An S atom (bonded to 4 Mo of the surface) of reacted COS (split into CO (on Mo) and S (on Mo)) on clean Mo(110) surface (adsorbed at a surface density of 0.89 × 10¹⁴ per cm²) was studied in RPBE ΔSCF on r2SCAN+rVV10 geometries (remark: not checked against measurements; other products may be lower), where its core-level S 2p3/2 binding-energy shift (relative to S bonded to C in gaseous COS, after adding the adsorbate-free surface's work function) equals -4.43 eV.
The band of the antisymmetric C-H stretch of CH3 bonded to Si (2 modes per cell) at the reacting site after the step O-H* + SiMe2(NMe2)2 → O-SiMe(NMe2)2* + CH4 on amorphous SiO2 with 4.1 OH per nm² (1.5 nm² cell) was studied in r2SCAN+rVV10 (remark: not checked against measurements; one small patch, and a learned potential made the glass; the product may have lower forms), where its infrared intensity (per cell, field normal to the surface) equals 2.0 km/mol.
Within ωB97M-V/SMD//B3LYP-D4, the second transition state in the aqueous cleavage of the Ge-O bond of Ge(OH)3-OH by HF with H3O⁺ (3 further explicit waters, etchant at 1 mol/L, its parts already together, associative path; at this point: H transfer) is found to have a Ge-O Wiberg bond order (bond to the leaving group) of 0.64, an intrinsic atomic orbital charge on the central Ge of 1.79 e and an intrinsic atomic orbital charge on the leaving O of -0.79 e.
Within HSE06 ΔSCF on r2SCAN+rVV10 geometries, an F atom (in F5H5HfN3W; bonded to W and Hf) of the adsorbed product of the step Hf-N-H* + WF6 → Hf-N-WF5* + HF (earlier: HfCl4 binds at N-H and loses Cl as HCl, then NH3 replaces the grafted group's Cl with NH2, releasing HCl (three times)) on β-Si$_3$N$_4$(0001) surface with 6.0 NH$_2$ and 6.0 NH groups per nm² (adsorbed at a surface density of 0.67 × 10¹⁴ per cm²) (remark: its lab check passed, but had no case like this; the product may have lower forms) is found to have a core-level F 1s binding energy (from the vacuum level of the adsorbate-free surface, calibrated to one measured line) of 688.79 eV.
the gas-phase reaction TaCl5 + H2 → TaHCl4 + HCl was studied in r2SCAN-D4//PBE0-D3(BJ) (remark: not checked against measurements), where its reaction enthalpy at 298 K equals 118.8 kJ/mol.
an isolated neutral C–Ba atom pair (head-on approach along the lowest potential curve found, at the stated c.m. energy) was studied in scalar-relativistic r2SCAN (remark: not checked against measurements), where its distance of closest approach (at 1 eV) equals 1.578 Å, its distance of closest approach (at 3 eV) equals 1.498 Å, its distance of closest approach (at 10 eV) equals 1.340 Å, its distance of closest approach (at 30 eV) equals 1.145 Å, its distance of closest approach (at 100 eV) equals 0.898 Å and its distance of closest approach (at 300 eV) equals 0.657 Å.
cyclo[C(C(CH3)2)CH(O)CHC(CH2)CHCH] adsorbed on Ru(0001) was studied in rev-vdW-DF2, where its shortest bond from adsorbate C to surface Ru equals 2.15 Å, its shortest bond from adsorbate H to surface Ru equals 1.97 Å, its shortest bond from adsorbate O to surface Ru equals 1.97 Å, its longest C-C bond length within the adsorbate equals 1.53 Å and its C-O bond length within the adsorbate equals 1.42 Å.
Within transition-state theory on optB88-vdW//r2SCAN+rVV10 (no better than guessing on published processes), the initial uptake of HfI4 with no inhibitor on clean copper (111) versus OH-terminated amorphous HfO$_2$ (6.7 OH/nm²) (precursor partial pressure 10 Pa) (remark: r2SCAN+rVV10 missed its lab check on sticking probabilities; first steps on ideal surfaces, not a film's selectivity; one patch of a glass that a learned potential made; this approach missed its lab check on selectivity; uptake on Cu(111) may be too high; uptake on HfO2 may be too high) is found to have a log10 of the uptake rate on Cu(111) over that on HfO2 (150 °C) of 0.0, a log10 of the uptake rate on Cu(111) over that on HfO2 (250 °C) of 0.0 and a log10 of the uptake rate on Cu(111) over that on HfO2 (350 °C) of -0.8.
Within r2SCAN meta-GGA, SiGe (F-43m) with B replacing 1.56% of the Si atoms (3.7×10²⁰ cm⁻³) (neutral dopants arranged periodically in an ordered alloy, fixed undoped r2SCAN cell, without spin-orbit interaction) (remark: not checked against measurements) is found to have a shift of the valence band edge on doping (aligned at the host's cores) of 0.040 eV, a spectral weight kept by the valence band edge of 99 %, a share of the valence band edge on B of 1.0 %, a shift of the conduction band edge on doping (aligned at the host's cores) of 0.030 eV, a spectral weight kept by the conduction band edge of 100 % and a share of the conduction band edge on B of 0.4 %.
A surface Ti atom (bonded to 5 N, and to N of the adsorbate; level with the adsorbate-free surface's top heavy atom; one of 2 alike) beside intact adsorbed Zr(NMe2)4 on TiN(100) (clean surface) (adsorbed at a surface density of 0.86 × 10¹⁴ per cm²) was studied in PBEsol ΔSCF on r2SCAN+rVV10 geometries (remark: its lab check passed, but had no case like this; its calibration, in a metal, may not carry over), where its core-level Ti 2p3/2 binding energy (from the Fermi level, calibrated to one measured line) equals 454.90 eV.
Within HSE06 on r2SCAN geometries, an O atom (of a hydroxyl; neighbours Ga at 1.93 Å (which has 4 O), Zn at 2.03 Å (5 O); H at 0.968 Å; 0.97 Å from the defect) at interstitial H (charge -1; as a hydroxyl; nearest metals Ga at 2.4 Å, Zn at 2.5 Å, In at 3.1 Å, Ga at 3.4 Å and Zn at 3.6 Å) in low-density a-InGaZnO$_4$ (ρ = 5.53 g/cm³) (remark: such values missed their lab check; a learned potential made the glass; metals trap two of the electrons, and in HSE06 such forms are almost never as stable as charge +1; includes a lasting rearrangement of the glass) is found to have a quadrupole coupling C_Q of ¹⁷O of -6.74 MHz and a field-gradient asymmetry η of 0.59.
Within PBEsol (partly with r2SCAN force constants) + T-matrix and Boltzmann transport, Rh on Si's site in 3C-SiC (space group F-43m) (charge +1, no free-carrier scattering, 1e20 defects/cm³, 300 K, relaxation-time approximation) (remark: the same calculation in r2SCAN missed its lab check on dopants that give free carriers; the defect's scattering is probably a little low; may not be converged in the phonon mesh; from a small supercell, whose images affect the defect strongly) is found to have a phonon frequency (below which 50% of the heat is carried) of 2.8 THz and a phonon mean free path (below which 50% of the heat is carried) of 520 nm.
CH$_3$C(O)$_2$CHC(CH$_2$)O* → CH$_3$C(O)$_2$CC(CH$_2$)O* + H* on Rh(211) was studied in harmonic transition-state theory on RPBE//rev-vdW-DF2, where its log10 of the forward rate constant in s⁻¹ (200 °C) equals 6.5, its log10 of the forward rate constant in s⁻¹ (300 °C) equals 7.7, its log10 of the forward rate constant in s⁻¹ (400 °C) equals 8.6 and its log10 of the backward rate constant in s⁻¹ (300 °C, per site at unit coverages) equals 6.1.
Within LAK on r2SCAN geometries, an In atom (bonded to 5 O; 3.78 Å from the defect) at an O vacancy (charge 0; the missing O was bonded to 4 Zn; nearest metals Zn at 1.7 Å, Zn at 1.9 Å, Zn at 2.1 Å, Zn at 2.8 Å and Zn at 2.9 Å) in a-In-Zn-O (cation ratio In:Zn = 1:5) (remark: such values missed their lab check, which had only other elements; a learned potential made the glass; it may ionize in a larger cell) is found to have a quadrupole coupling C_Q of ¹¹⁵In of -142 MHz.
the reaction HCl* → Cl* + H* on N-terminated ε-TaN(10-11) was studied in optB88-vdW//rev-vdW-DF2 (remark: the same calculation in rev-vdW-DF2 missed its lab check; no saddle, as the path falls straight to the products; a reactant or product has no intact minimum), where its energy of the proposed path's top relative to the gas-phase reactant equals -0.94 eV.
The F-N pair ($\mathrm{F_{i}}$–$\mathrm{N_{O}}$) in bixbyite In$_2$O$_3$ (space group #206) (charge -1, spin 1/2, about C1 symmetry, nucleus: O with 4 In at 2.13 to 2.23 Å, 2.87 Å from the atom with the most spin) was studied in HSE06 hybrid DFT (remark: a lower, rearranged state exists), where its net p spin on the atom (in its PAW sphere) equals 0.035 electrons.
Within r2SCAN ΔSCF on HSE06 geometries, an In atom (bonded to 4 O at 2.06 to 2.49 Å and 1 N at 2.17 Å; bonded to the added N; 6.0 Å into the amorphous InGa3Zn2O8 from the interface) at an O vacancy with added N (charge 0; spin moment 1 μB; 6.4 Å into the amorphous InGa3Zn2O8 from the interface) in a stack of amorphous HfO2 on amorphous InGa3Zn2O8 (remark: atoms' shifts narrowly missed their lab check; one small model of the interface; the mean of any spin-split line) is found to have a core-level In 3d binding-energy shift (relative to the same atom without the defect) of -0.21 eV.
Within rev-vdW-DF2, W(CH$_3$)$_2$* → W(CH$_2$)(CH$_3$)* + H* on W(110) (remark: this method puts whole depositions too far uphill) is found to have a reaction energy (each species adsorbed separately) of -0.20 eV.
Within r2SCAN-D4//ωB97X-D3(BJ), the gas-phase dissociative electron attachment e⁻ + NbO(OMe) → NbO + OCH3⁻ (remark: not checked against measurements) is found to have a thermochemical threshold energy at 0 K of 2.69 eV.
Within CCSD(T)//ωB97X-D3(BJ), dissociative electron attachment to gas-phase ReOF yielding F⁻ and ReO (remark: not checked against measurements; some of this molecule's thresholds have a large triples correction; a ground state's spin is unsure; lacks the spin-orbit correction) is found to have a thermochemical threshold energy at 0 K of 2.46 eV.
A Ga atom (bonded to 4 O at 1.82 to 1.94 Å) in Ga$_2$O$_3$ in the amorphous state (quenched, defect-free, sample ID 2) was studied in r2SCAN meta-GGA (remark: such values missed their lab check; a learned potential made the glass), where its quadrupole coupling C_Q of ⁷¹Ga equals 23.0 MHz and its field-gradient asymmetry η equals 0.80.
Within rev-vdW-DF2//r2SCAN+rVV10, the reaction H2 → H* + H* on clean Cu(110) surface (supercell area of 1.08 nm²) (remark: r2SCAN+rVV10 missed its lab check on barriers) is found to have an activation barrier (from the adsorbed state) of 0.52 eV and a transition-state energy (relative to the separated reactants) of 0.49 eV.
Within PBEsol on r2SCAN geometries, W diffusion by exchange with a vacancy in AlCTa$_2$ (space group #194) (replacing aluminum, with an aluminum-site vacancy as its partner) (remark: not checked against measurements) is found to have a solute-vacancy binding energy (positive if they attract) of 0.01 eV.
Within ωB97M-V//ωB97X-D3(BJ), electron ionization of gaseous InF with loss of a neutral fluorine atom to leave In⁺ + 2e⁻ (remark: not checked against measurements) is found to have a thermochemical threshold energy at 0 K of 11.11 eV.